Computed values

Task: estimate the r2SCAN+rVV10 result for CuAu-type NaBi.
Answer: Re(ε) at 633 nm -11 and imaginary part of the dielectric constant at a wavelength of 633 nm 1.2

Q: What does DFT-r2SCAN give for Ir5PdAl6 (Cmmm)?
A: The Re(ε) at 633 nm is -1.4 and the imaginary part of the dielectric constant at a wavelength of 633 nm is 13.